- W2NbCN2 (Amm2, no. 38): BLYP (remark: doubtful: it includes the strain energy of another functional's geometry) E_form -0.48 eV per atom
- Ta2Nb5 (I4/mmm): r2SCAN+D3(BJ)-ATM E_form 0.00 eV per atom
- WSc2N4 (Fddd, no. 70): vdW-DF2 E_form -1.53 eV per atom
- GaInNAs (Pm, no. 6): TM (remark: doubtful: it includes the strain energy of another functional's geometry) E_form 0.05 eV per atom
- LuCaTeSe (R3m, no. 160): r2SCAN-L (remark: doubtful: it includes the strain energy of another functional's geometry) E_form -1.70 eV per atom
- Re3S5Te (Cm, no. 8): mBEEF (remark: doubtful: it includes the strain energy of another functional's geometry) E_form -0.08 eV per atom
- SnTa5 (Cmmm, no. 65): DFT (PBEsol) E_form -0.04 eV per atom
- LiRbO (P4/nmm, no. 129): hybrid DFT (HSE06) (remark: doubtful: it includes the strain energy of another functional's geometry) E_form -1.38 eV per atom
- Ga3AlSe8 (P1, no. 1): rVV10 E_form -0.43 eV per atom
- ZnCaLi2Rb2Se4 (C222, no. 21): PBEsol+D3(BJ) E_form -1.32 eV per atom
- In2SeBr4 (I4/mmm, no. 139): DFT (r2SCAN) E_form -0.56 eV per atom
- SnSiO4 (P2221): hybrid DFT (HSE06) E_form -2.14 eV per atom